First-principles data

crystal & case & method & remark & result \\
\hline
gas-phase reaction SiH2(NEt2)2 → SiH(NEt2) + HNEt2 & - & ωB97M(2)//PBE0-D3(BJ) & not checked against measurements & enthalpy of reaction at 298 K 202.5 kJ mol⁻¹ \\
gas-phase reaction Si(CH3)3(OCH3) + Si(OH)(CH3)(OSiH3)2 → Si(CH3)(OSiH3)2(OSi(CH3)3) + CH3OH & second reactant: a molecular model of a silanol beside a methyl; surface modeled: a low-k organosilicate & ωB97M-V//ωB97X-D3(BJ) & not checked against measurements & ΔH$_{rxn}$ at 298 K -26.1 kJ mol⁻¹; reaction Gibbs free energy (T = 100 °C, p = 1 bar) -12.5 kJ mol⁻¹; reaction Gibbs free energy (T = 200 °C, p = 1 bar) -8.6 kJ mol⁻¹; reaction Gibbs free energy (T = 300 °C, p = 1 bar) -4.7 kJ mol⁻¹; reaction Gibbs free energy (T = 400 °C, p = 1 bar) -0.7 kJ mol⁻¹ \\
the gas-phase protolysis MoO2Br2 + HN(CH3)2 → MoO2(N(CH3)2)Br + HBr & - & PBE0-D3(BJ)//ωB97X-D3(BJ) & the same calculation in ωB97M-V missed its lab check on transition metals' reaction enthalpies & ΔH$_{rxn}$ at 298 K 13.1 kJ mol⁻¹ \\
the gas-phase reaction Ni(CH2CHCH2)Cp → NiHCp + CH2CCH2 & - & CCSD(T)//PBE0-D3(BJ) & not checked against measurements; a large T1 diagnostic; the program warned about an electronic state & enthalpy of reaction at 298 K 330.9 kJ mol⁻¹ \\
gas-phase protolysis Cu(Me-amd) + N2H4 → Cu(NH2NH) + HMe-amd & HMe-amd: N,N'-dimethylacetamidine, Me-amd: N,N'-dimethylacetamidinate & ωB97M-V//ωB97X-D3(BJ) & this method missed its lab check on transition metals' reaction enthalpies & ΔH$_{rxn}$ at 298 K 70.1 kJ mol⁻¹; reaction Gibbs free energy (T = 100 °C, p = 1 bar) 63.1 kJ mol⁻¹; reaction Gibbs free energy (T = 200 °C, p = 1 bar) 60.7 kJ mol⁻¹; reaction Gibbs free energy (T = 300 °C, p = 1 bar) 58.2 kJ mol⁻¹; reaction Gibbs free energy (T = 400 °C, p = 1 bar) 55.7 kJ mol⁻¹ \\
the gas-phase reaction cyclo[CH(SiH3)CHCHCHCH] → cyclo[C(SiH3)CHCHCHCH] + H & - & optB88-vdW//PBE0-D3(BJ) & not checked against measurements & enthalpy of reaction at 298 K 345.1 kJ mol⁻¹ \\
gas-phase reaction AuMe3(PMe3) + HF → AuMe2F(PMe3) + CH4 & - & ωB97M-V//PBE0-D3(BJ) & not checked against measurements & enthalpy of reaction at 298 K -64.8 kJ mol⁻¹; G(products) − G(reactants) at 298 K and 1 bar -65 kJ mol⁻¹; G(products) − G(reactants) at 500 K and 1 bar -65 kJ mol⁻¹; G(products) − G(reactants) at 700 K and 1 bar -63 kJ mol⁻¹ \\
TaCl₅ + (CH₃)₂NNH₂ → Ta(CH₃N(CH₃)NH)Cl₄ + HCl (protonolysis, gas phase) & - & ωB97M-V//ωB97X-D3(BJ) & this method missed its lab check on transition metals' reaction enthalpies & ΔH$_{rxn}$ at 298 K -33.3 kJ mol⁻¹; reaction Gibbs free energy (T = 100 °C, p = 1 bar) -24.4 kJ mol⁻¹; reaction Gibbs free energy (T = 200 °C, p = 1 bar) -22.0 kJ mol⁻¹; reaction Gibbs free energy (T = 300 °C, p = 1 bar) -19.8 kJ mol⁻¹; reaction Gibbs free energy (T = 400 °C, p = 1 bar) -17.7 kJ mol⁻¹ \\